{"compound": "Sc2GeO2", "space_group": "I4/mmm, #139", "method": "MGGAC", "density of states within about 0.4 eV of the Fermi level [states/eV per atom]": 0.191}
{"compound": "Ni4PrMg", "space_group": "F-43m, #216", "method": "DFT-PBEsol", "density of states within about 0.4 eV of the Fermi level [states/eV per atom]": 1.761, "spin polarisation near the Fermi level [%]": 68.48, "largest spin moment on one atom [μB]": 1.638}